First-principles data

We ran r²SCAN on Au2SiBi [R-3m] and found that its elastic stiffness constant C$_{11}$ is 139 GPa, its elastic stiffness constant C$_{12}$ is 77.0 GPa, its elastic stiffness constant C$_{13}$ is 93.2 GPa, its elastic stiffness constant C$_{33}$ is 105 GPa, its elastic stiffness constant C$_{44}$ is 42.2 GPa and its elastic stiffness constant C$_{14}$ is 29.5 GPa.
We ran r²SCAN on Sc3IrPd2Sn3 [P-62m] and found that its elastic stiffness constant C$_{11}$ is 210 GPa, its elastic stiffness constant C$_{12}$ is 95.2 GPa, its elastic stiffness constant C$_{13}$ is 95.6 GPa, its elastic stiffness constant C$_{33}$ is 130 GPa and its elastic stiffness constant C$_{44}$ is 61.1 GPa.
When Fe$_{2}$Co$_{2}$Al intermetallic [R$\bar{3}$m, No. 166] is calculated with r²SCAN, the elastic stiffness constant C$_{11}$ is 349 GPa, the elastic stiffness constant C$_{12}$ is 96.6 GPa, the elastic stiffness constant C$_{13}$ is 80.8 GPa, the elastic stiffness constant C$_{33}$ is 365 GPa, the elastic stiffness constant C$_{44}$ is 91.9 GPa and the elastic stiffness constant C$_{14}$ is -41.9 GPa.
When SrCa$_{3}$Mn$_{2}$O$_{8}$ (strontium calcium manganese oxide) [P4mm, No. 99] is calculated with r2SCAN+U, the elastic stiffness constant C$_{11}$ is 299 GPa, the elastic stiffness constant C$_{12}$ is 74.0 GPa, the elastic stiffness constant C$_{13}$ is 85.3 GPa, the elastic stiffness constant C$_{33}$ is 285 GPa, the elastic stiffness constant C$_{44}$ is 83.7 GPa and the elastic stiffness constant C$_{66}$ is 93.3 GPa.
We ran r²SCAN on Sc$_{6}$Ni$_{5}$Ir intermetallic [Cmmm, No. 65] and found that its elastic stiffness constant C$_{11}$ is 197 GPa, its elastic stiffness constant C$_{12}$ is 83.5 GPa, its elastic stiffness constant C$_{13}$ is 97.1 GPa, its elastic stiffness constant C$_{22}$ is 195 GPa, its elastic stiffness constant C$_{23}$ is 96.8 GPa and its elastic stiffness constant C$_{33}$ is 180 GPa.
When LaCuO3 [Pbcm] is calculated with r²SCAN, the elastic stiffness constant C$_{11}$ is 160 GPa, the elastic stiffness constant C$_{12}$ is 88.1 GPa, the elastic stiffness constant C$_{13}$ is 92.4 GPa, the elastic stiffness constant C$_{22}$ is 202 GPa, the elastic stiffness constant C$_{23}$ is 79.9 GPa and the elastic stiffness constant C$_{33}$ is 295 GPa.
When Ti3NiBi [P21/m] is calculated with r²SCAN, the elastic stiffness constant C$_{46}$ is 11.4 GPa.
We ran r2SCAN+rVV10 on Ba$_{2}$Sr$_{3}$CaTe$_{6}$ (barium strontium calcium telluride) [C2/m, No. 12] and found that its elastic stiffness constant C$_{11}$ is 80.3 GPa, its elastic stiffness constant C$_{12}$ is 11.8 GPa, its elastic stiffness constant C$_{13}$ is 14.0 GPa, its elastic stiffness constant C$_{22}$ is 62.7 GPa, its elastic stiffness constant C$_{23}$ is 32.2 GPa and its elastic stiffness constant C$_{33}$ is 61.0 GPa.
We ran r2SCAN+rVV10 on CaLa2Bi3 [Immm] and found that its elastic stiffness constant C$_{11}$ is 65.3 GPa, its elastic stiffness constant C$_{12}$ is 18.1 GPa, its elastic stiffness constant C$_{13}$ is 52.7 GPa, its elastic stiffness constant C$_{22}$ is 103 GPa, its elastic stiffness constant C$_{23}$ is 20.7 GPa and its elastic stiffness constant C$_{33}$ is 59.8 GPa.
When Y2Co2IrB6 [Cmmm] is calculated with r²SCAN, the elastic stiffness constant C$_{11}$ is 434 GPa, the elastic stiffness constant C$_{12}$ is 148 GPa, the elastic stiffness constant C$_{13}$ is 110 GPa, the elastic stiffness constant C$_{22}$ is 405 GPa, the elastic stiffness constant C$_{23}$ is 116 GPa and the elastic stiffness constant C$_{33}$ is 377 GPa.
We ran r2SCAN+rVV10 on ordered Cd$_{0.8}$Zn$_{0.2}$Te [R3m, No. 160] and found that its elastic stiffness constant C$_{11}$ is 66.2 GPa, its elastic stiffness constant C$_{12}$ is 32.7 GPa, its elastic stiffness constant C$_{13}$ is 30.0 GPa, its elastic stiffness constant C$_{33}$ is 74.7 GPa, its elastic stiffness constant C$_{44}$ is 12.8 GPa and its elastic stiffness constant C$_{14}$ is -5.5 GPa.
We ran r2SCAN+rVV10 on AgZnGaTe$_{3}$ (silver zinc gallium telluride) [Cm, No. 8] and found that its elastic stiffness constant C$_{46}$ is -5.6 GPa.
We ran r²SCAN on GdSF [P4/nmm, No. 129] and found that its elastic stiffness constant C$_{11}$ is 186 GPa, its elastic stiffness constant C$_{12}$ is 74.2 GPa, its elastic stiffness constant C$_{13}$ is 78.1 GPa, its elastic stiffness constant C$_{33}$ is 170 GPa, its elastic stiffness constant C$_{44}$ is 57.7 GPa and its elastic stiffness constant C$_{66}$ is 74.1 GPa.
When PdCu$_{2}$Au intermetallic [I4/mmm, No. 139] is calculated with r²SCAN, the elastic stiffness constant C$_{11}$ is 234 GPa, the elastic stiffness constant C$_{12}$ is 122 GPa, the elastic stiffness constant C$_{13}$ is 155 GPa, the elastic stiffness constant C$_{33}$ is 179 GPa, the elastic stiffness constant C$_{44}$ is 86.8 GPa and the elastic stiffness constant C$_{66}$ is 61.2 GPa.
When Y$_{2}$RhZn intermetallic [P2$_{1}$/m, No. 11] is calculated with r²SCAN, the elastic stiffness constant C$_{44}$ is 22.4 GPa, the elastic stiffness constant C$_{55}$ is 19.0 GPa, the elastic stiffness constant C$_{66}$ is 30.5 GPa, the elastic stiffness constant C$_{15}$ is 3.5 GPa, the elastic stiffness constant C$_{25}$ is -0.3 GPa and the elastic stiffness constant C$_{35}$ is 3.6 GPa.
When Pt$_{6}$ZnGa$_{8}$ intermetallic [R$\bar{3}$, No. 148] is calculated with r²SCAN, the elastic stiffness constant C$_{15}$ is -8.5 GPa.
We ran r²SCAN on Sc$_{2}$Fe$_{3}$Co intermetallic [R$\bar{3}$m, No. 166] and found that its elastic stiffness constant C$_{11}$ is 226 GPa, its elastic stiffness constant C$_{12}$ is 74.6 GPa, its elastic stiffness constant C$_{13}$ is 74.9 GPa, its elastic stiffness constant C$_{33}$ is 246 GPa, its elastic stiffness constant C$_{44}$ is 76.5 GPa and its elastic stiffness constant C$_{14}$ is 15.7 GPa.
When YMgTiS4 [Imma] is calculated with r²SCAN, the elastic stiffness constant C$_{11}$ is 103 GPa, the elastic stiffness constant C$_{12}$ is 42.3 GPa, the elastic stiffness constant C$_{13}$ is 56.2 GPa, the elastic stiffness constant C$_{22}$ is 121 GPa, the elastic stiffness constant C$_{23}$ is 62.7 GPa and the elastic stiffness constant C$_{33}$ is 102 GPa.
We ran r²SCAN on Y$_{3}$CrB$_{7}$ (yttrium chromium boride) [Cmcm, No. 63] and found that its elastic stiffness constant C$_{11}$ is 343 GPa, its elastic stiffness constant C$_{12}$ is 77.6 GPa, its elastic stiffness constant C$_{13}$ is 63.1 GPa, its elastic stiffness constant C$_{22}$ is 325 GPa, its elastic stiffness constant C$_{23}$ is 79.6 GPa and its elastic stiffness constant C$_{33}$ is 383 GPa.
When Sr$_{2}$Pd$_{4}$Ga$_{3}$Sb (strontium palladium gallium antimonide) [P$\bar{4}$m2, No. 115] is calculated with r²SCAN, the elastic stiffness constant C$_{11}$ is 127 GPa, the elastic stiffness constant C$_{12}$ is 51.7 GPa, the elastic stiffness constant C$_{13}$ is 75.4 GPa, the elastic stiffness constant C$_{33}$ is 115 GPa, the elastic stiffness constant C$_{44}$ is 29.5 GPa and the elastic stiffness constant C$_{66}$ is 14.2 GPa.
We ran r²SCAN on CuPdSnS$_{4}$ (copper palladium tin sulfide) [Imma, No. 74] and found that its elastic stiffness constant C$_{11}$ is 132 GPa, its elastic stiffness constant C$_{12}$ is 51.7 GPa, its elastic stiffness constant C$_{13}$ is 74.5 GPa, its elastic stiffness constant C$_{22}$ is 155 GPa, its elastic stiffness constant C$_{23}$ is 69.6 GPa and its elastic stiffness constant C$_{33}$ is 129 GPa.
We ran r²SCAN on In$_{2}$AlF$_{6}$ (indium aluminum fluoride) [C2/m, No. 12] and found that its elastic stiffness constant C$_{46}$ is 3.6 GPa.
When MgTaPd$_{6}$ intermetallic [P4/mmm, No. 123] is calculated with r²SCAN, the elastic stiffness constant C$_{11}$ is 296 GPa, the elastic stiffness constant C$_{12}$ is 87.1 GPa, the elastic stiffness constant C$_{13}$ is 148 GPa, the elastic stiffness constant C$_{33}$ is 264 GPa, the elastic stiffness constant C$_{44}$ is 115 GPa and the elastic stiffness constant C$_{66}$ is 49.9 GPa.
When InV$_{2}$O$_{6}$ (indium vanadium oxide) [P$\bar{1}$, No. 2] is calculated with r2SCAN+U, the elastic stiffness constant C$_{44}$ is 71.8 GPa, the elastic stiffness constant C$_{55}$ is 61.0 GPa, the elastic stiffness constant C$_{66}$ is 86.6 GPa, the elastic stiffness constant C$_{14}$ is -10.1 GPa, the elastic stiffness constant C$_{15}$ is -11.4 GPa and the elastic stiffness constant C$_{16}$ is -7.4 GPa.